DFT results

Within B3LYP-D4/C-PCM, the first transition state in the aqueous cleavage of the Si-O bond of Si(NH2)(OH)2-OSiH3 (a cluster model of silicon oxynitride) by H3PO4 with H3O⁺ (3 further explicit waters, etchant at 1 mol/L, its parts already together, associative path; at this point: Si-O forms) is found to have a Si(central)–O(leaving) bond length of 1.629 Å, an imaginary frequency (absolute value) of 79 1/cm, a Si-O distance (forming bond) of 3.025 Å and an attack angle relative to the bond to the leaving group of 80 °.
the second transition state in the aqueous cleavage of the Si-O bond of Si(CH3)(OH)2-OSiH3 (a cluster model of a low-k organosilicate) by acid hydrolysis with H3O⁺ (2 further explicit waters, etchant at 1 mol/L, associative path; at this point: Si-O breaks and H transfer) was studied in B3LYP-D4/C-PCM, where its Si(central)–O(leaving) bond length equals 2.211 Å and its imaginary frequency (absolute value) equals 157 1/cm.